Calculated properties

| Compound | Symmetry | Theory | Bulk modulus [GPa] |
|---|---|---|---|
| Ti2NbCN2 | P6_3mc, no. 186 | DFT (r2SCAN) | 296 |